PBEsol run on Zn2HgCdS4 (space group #8), neutral sulfur-site vacancy (next to 3 Cd and 1 Zn), (10-10) biaxial strain ε = +1%, 32-atom cell, relative to the pure elements finished: formation energy = 2.52 eV
PBE run on HfTiZr2O8 (space group I-42m), neutral Zr vacancy, 24-atom cell, from the pure elements (remark: doubtful: it relaxed to a cell whose proportions differ from the given one's by over 8%) finished: formation energy = 15.91 eV